First-principles data

Formula	Symmetry	Case	Method	Remark	Electronic density of states near the Fermi level (within about 0.4 eV) [states/eV per atom]
rhombohedral Sn$_2$GeSi	R3m	Sb dopant on a Ge site (Sb$_{\mathrm{Ge}}$), 25% Sb	TPSS	-	0.240
rhombohedral Nb$_3$CP$_2$	R32	As dopant on a P site (As$_{\mathrm{P}}$), 1 in 8	PBEsol	doubtful	0.605
hexagonal TaWTe$_4$	P$\bar{6}$m2	neutral missing W atom (v$_{\mathrm{W}}$), 24-atom cell	optB88-vdW	-	0.679
MoP	P3m1	neutral B interstitial, 36-atom cell	PW91	-	0.363